| Compound | Case | Method | Remark | Shortest bond from adsorbate Ta to surface Al [Å] | Shortest bond from adsorbate Ta to surface Ta [Å] | Ta-Cl bond length within the adsorbate [Å] |
|---|---|---|---|---|---|---|
| TaCl adsorbed on the Al-terminated Al3Ta(110) surface pre-covered by 8.6 C nm⁻² | lateral cell area: 1.4 nm² | rev-vdW-DF2 | the surface itself rearranges; the layer has a lower arrangement that the search missed; may include a further rebuilding of the surface | 2.66 | 3.63 | 2.33 |